Calculated properties

Calculations on Ta₂VMo₃(110) [P4/mmm, #123] (8.9 Å thick film) with LDA yield a work function of 4.48 eV. With GGA-PBEsol, we obtain for V₂FeNiSn₂(110) [I4̄2d, #122] (8.1 Å thick film) (remark: doubtful) a work function of 4.56 eV. Calculations on HfTi₂Al₄(101) [I4/mmm, #139] (12.4 Å thick film) with r²SCAN yield a work function of 4.50 eV. With HISS, we obtain for ZrTa₃Ga₂(110) [Fmm2, #42] (6.7 Å thick film) a work function of 4.02 eV. Calculations on the (110) surface of V3W3N4 [P4mm] (4.1 Å film) with HSE06 yield a work function of 3.59 eV. Calculations on CaLa₂P(112̄0) [R3̄m, #166] (6.0 Å thick film) with r2SCAN+SOC yield a work function of 2.68 eV. With GGA-PBEsol, we obtain for the (010) surface of MoPd2Ge3 [Pmc21] (9.3 Å film) a work function of 4.27 eV. Calculations on a (100)-oriented slab of VTaC₂ (thickness ≈ 13 Å) with GGA-PBEsol yield a work function of 3.98 eV. With SG4, we obtain for a (110) film of Ba5Mg4Ga (about 9 Å thick ({110} on the underlying cubic axes)) a work function of 2.50 eV. Calculations on the (110) surface of ScZrRuGa [P4mm] (11.5 Å film) with r²SCAN yield a work function of 4.19 eV. Calculations on Co₃Si(100) [Cmcm, #63] (9.3 Å thick film) with BLYP yield a work function of 4.11 eV. With GGA-PBEsol, we obtain for Ti₂AgAl₃(010) [Cmmm, #65] (18.6 Å thick film) a work function of 4.23 eV. With HSE06, we obtain for the (111) surface of RhNi3 [Pm-3m] (6.2 Å film) (remark: doubtful) a work function of 4.28 eV. Calculations on PdAu₂(112̄0) [R3̄m, #166] (4.3 Å thick film) with GGA-PBEsol yield a work function of 5.24 eV. With HSE06, we obtain for the (010) surface of Ti2WCo3Ge3 [Amm2] (20.9 Å film) (remark: doubtful) a work function of 3.89 eV. With r²SCAN, we obtain for the (001) surface of Pd2Au8Ag [C2/m] (12.3 Å film) a work function of 4.90 eV.